DFT (PBE) predicts that Ta3CN2 in Amm2 (-1.5% biaxial strain in the (001) plane, other dimensions held) has a density of electronic states g(E) within roughly 0.2 eV on either side of the Fermi level of 0.216 states/eV per atom, a strain energy E_s of 12.66 meV per atom and a direction-averaged in-plane stress σ_ip (positive for tension) of -11.69 GPa.
DFT (PBEsol) gives MnCoPt3Ni3 in P-4m2 a density of electronic states g(E) within roughly 0.2 eV on either side of the Fermi level of 1.064 states/eV per atom, a spin polarisation in the vicinity of the Fermi level of -56.20 % and a maximum atom-resolved spin moment of 3.640 μB.
Measurements on Ag (Fm-3m) at ambient pressure find a plasma energy of 8.88 eV (Drude fit to reflectance). DFT (r2SCAN) predicts that Ag in Fm-3m (5 GPa) has a density of electronic states g(E) within roughly 0.2 eV on either side of the Fermi level of 0.249 states/eV per atom, a mean magnitude of the group velocity on the Fermi surface of 14.92 10⁵ m/s, a polarization-averaged intraband plasma energy of 9.499 eV and a ρ_0λ averaged over transport directions of 8.288 10⁻¹⁶ Ω m².
PBE+D3(BJ) predicts that InTe in Fm-3m (uniaxially strained by -3% along [001], zero transverse strain) has a density of electronic states g(E) within roughly 0.2 eV on either side of the Fermi level of 0.456 states/eV per atom, a mean magnitude of the group velocity on the Fermi surface of 9.841 10⁵ m/s and an applied uniaxial stress (σ > 0 for tension) of -3.526 GPa.
DFT (LDA) predicts that Nb3W3Al2 in R32 has a density of electronic states g(E) within roughly 0.2 eV on either side of the Fermi level of 0.918 states/eV per atom.
DFT (PBEsol) predicts that HgBi3 in I4/mmm (remark: doubtful) has a density of electronic states g(E) within roughly 0.2 eV on either side of the Fermi level of 0.536 states/eV per atom.
DFT (r2SCAN) gives CoAgAl in P3m1 (ε_biax = +2.4% in the (0001) plane, all other strains zero) a density of electronic states g(E) within roughly 0.2 eV on either side of the Fermi level of 0.434 states/eV per atom, a mean magnitude of the group velocity on the Fermi surface of 4.802 10⁵ m/s, a spin polarisation in the vicinity of the Fermi level of -15.05 %, a maximum atom-resolved spin moment of 1.700 μB, a strain energy E_s of 14.68 meV per atom and a direction-averaged in-plane stress σ_ip (positive for tension) of 6.246 GPa.
DFT (LDA) predicts that NbMoCN in C2 (-2% biaxial strain in the (001) plane) has a density of electronic states g(E) within roughly 0.2 eV on either side of the Fermi level of 0.172 states/eV per atom.
vdW-DF2 predicts that ScBN2 in P-6m2 (on the lattice of AlBN2) has a density of electronic states g(E) within roughly 0.2 eV on either side of the Fermi level of 0.401 states/eV per atom and a mean magnitude of the group velocity on the Fermi surface of 2.365 10⁵ m/s.
WC predicts that Ti2ZrMoSi4 in Pm (-3% [001] uniaxial strain) has a density of electronic states g(E) within roughly 0.2 eV on either side of the Fermi level of 0.612 states/eV per atom.
BLYP predicts that ZrTiSi2 in Cmmm (remark: doubtful: it relaxed to a cell whose proportions differ from the given one's by over 8%) has a density of electronic states g(E) within roughly 0.2 eV on either side of the Fermi level of 0.554 states/eV per atom.
revPBE predicts that FeCo9 in P-6m2 has a density of electronic states g(E) within roughly 0.2 eV on either side of the Fermi level of 0.914 states/eV per atom, a spin polarisation in the vicinity of the Fermi level of -65.70 % and a maximum atom-resolved spin moment of 2.452 μB.
DFT (PBE) predicts that Hf2Zr2NbN5 in I4/mmm ((110) biaxial strain, ε = -1%) has a density of electronic states g(E) within roughly 0.2 eV on either side of the Fermi level of 0.313 states/eV per atom, a strain energy E_s of 5.074 meV per atom and a direction-averaged in-plane stress σ_ip (positive for tension) of -6.885 GPa.
DFT (LDA) gives TaWMo2 in P2/m a density of electronic states g(E) within roughly 0.2 eV on either side of the Fermi level of 0.423 states/eV per atom and a mean magnitude of the group velocity on the Fermi surface of 7.303 10⁵ m/s.
DFT (PBE) predicts that HfNiGeSi in Pm has a density of electronic states g(E) within roughly 0.2 eV on either side of the Fermi level of 0.541 states/eV per atom.
DFT (r2SCAN) gives HfZr in P-6m2 (+2% biaxial strain in the (0001) plane) a density of electronic states g(E) within roughly 0.2 eV on either side of the Fermi level of 0.741 states/eV per atom, a mean magnitude of the group velocity on the Fermi surface of 3.933 10⁵ m/s, a strain energy E_s of 11.00 meV per atom and a direction-averaged in-plane stress σ_ip (positive for tension) of 3.807 GPa.
DFT (PBEsol) predicts that FeB-type HfSi in Pnma (-1.2% biaxial strain in the (100) plane) has a density of electronic states g(E) within roughly 0.2 eV on either side of the Fermi level of 0.222 states/eV per atom, a strain energy E_s of 4.765 meV per atom and a direction-averaged in-plane stress σ_ip (positive for tension) of -3.648 GPa.
DFT (PBEsol) gives Mn2PtNi in Pmmm ((001) biaxial strain, ε = +1.5%) (remark: doubtful) a density of electronic states g(E) within roughly 0.2 eV on either side of the Fermi level of 1.324 states/eV per atom and a mean magnitude of the group velocity on the Fermi surface of 2.151 10⁵ m/s.
DFT (r2SCAN) gives L12 MnPt3 in Pm-3m a density of electronic states g(E) within roughly 0.2 eV on either side of the Fermi level of 0.710 states/eV per atom, a mean magnitude of the group velocity on the Fermi surface of 4.589 10⁵ m/s, a spin polarisation in the vicinity of the Fermi level of 20.98 %, a G_H of 96.41 GPa, a Hill-averaged Young's modulus of 253.6 GPa and a second-order elastic constant C11 of 321.5 GPa.
DFT (r2SCAN) gives Pd in Cmcm a density of electronic states g(E) within roughly 0.2 eV on either side of the Fermi level of 1.513 states/eV per atom, a mean magnitude of the group velocity on the Fermi surface of 3.427 10⁵ m/s and a total energy with respect to the I4/mmm structure of 105.1 meV per atom.
LDA (VWN) predicts that Co2NiFe in I4/mmm has a density of electronic states g(E) within roughly 0.2 eV on either side of the Fermi level of 1.056 states/eV per atom, a mean magnitude of the group velocity on the Fermi surface of 2.901 10⁵ m/s, a spin polarisation in the vicinity of the Fermi level of -54.49 % and a maximum atom-resolved spin moment of 2.460 μB.
DFT (LDA) gives Ti3In2Ga3 in P-6m2 (lattice fixed to that of Sc3In2Ga3) a density of electronic states g(E) within roughly 0.2 eV on either side of the Fermi level of 0.837 states/eV per atom.
DFT (PBEsol) predicts that LiSr4Mg in I422 (+3% biaxial strain in the (100) plane) has a density of electronic states g(E) within roughly 0.2 eV on either side of the Fermi level of 1.120 states/eV per atom, a strain energy E_s of 3.475 meV per atom and a direction-averaged in-plane stress σ_ip (positive for tension) of 0.467 GPa.
DFT (PBE) predicts that LuNi4Sn in F-43m ((001) biaxial strain, ε = +0.5%) has a density of electronic states g(E) within roughly 0.2 eV on either side of the Fermi level of 0.858 states/eV per atom.
Experimentally, VC (Fm-3m) has a shear modulus of 157 GPa (298 K) and a Young's modulus of 431 GPa (cubic face-centered). vdW-DF-cx predicts that rocksalt VC in Fm-3m has a density of electronic states g(E) within roughly 0.2 eV on either side of the Fermi level of 0.563 states/eV per atom, a mean magnitude of the group velocity on the Fermi surface of 4.671 10⁵ m/s, a G_H of 224.2 GPa, a Hill-averaged Young's modulus of 546.4 GPa, a second-order elastic constant C11 of 695.8 GPa and a second-order elastic constant C12 of 137.2 GPa.
DFT (LDA) predicts that TiTaW2Mo4 in P4/mmm ((001) biaxial strain, ε = +0.75%) has a density of electronic states g(E) within roughly 0.2 eV on either side of the Fermi level of 0.562 states/eV per atom, a strain energy E_s of 2.551 meV per atom and a direction-averaged in-plane stress σ_ip (positive for tension) of 3.852 GPa.
RPBE predicts that MoN in P6_3/mmc has a density of electronic states g(E) within roughly 0.2 eV on either side of the Fermi level of 0.377 states/eV per atom.
DFT (LDA) predicts that Ag3Cu3Sn2 in Pmm2 ((001) biaxial strain, ε = -2%) (remark: doubtful: the k-mesh, or the interpolation on it, may be too coarse) has a density of electronic states g(E) within roughly 0.2 eV on either side of the Fermi level of 0.265 states/eV per atom.
revTPSS predicts that LuIn2Ge in P4/mmm has a density of electronic states g(E) within roughly 0.2 eV on either side of the Fermi level of 0.375 states/eV per atom and a mean magnitude of the group velocity on the Fermi surface of 7.572 10⁵ m/s.
DFT (PBEsol) predicts that CoNi2Ge6 in I4/mmm has a density of electronic states g(E) within roughly 0.2 eV on either side of the Fermi level of 0.406 states/eV per atom.
DFT (PBE) gives NbGa2 in P6_222 a density of electronic states g(E) within roughly 0.2 eV on either side of the Fermi level of 0.712 states/eV per atom.
DFT (LDA) predicts that CuSnO2 in P4mm (remark: doubtful: it relaxed to a cell whose proportions differ from the given one's by over 8%) has a density of electronic states g(E) within roughly 0.2 eV on either side of the Fermi level of 0.465 states/eV per atom and a mean magnitude of the group velocity on the Fermi surface of 3.333 10⁵ m/s.